DFT results

Crystal & Space group & Case & Functional & Defect formation energy [eV] \\
\hline
orthorhombic TiW₂MoAl₁₂ & Pmm2 & neutral point defect Mo_W (site 2 of 2), 32-site supercell, all Δμ = 0 relative to the elemental phases & DFT (r2SCAN) & -0.69 \\